Simulation summary

r2SCAN gives Os2AlSi (Pmma, #51) a formation energy from the elements of -0.46 eV atom⁻¹. HSE06 predicts that Hg2CdP2 (I2_12_12_1, #24) has a theoretical E_g of 3.26 eV.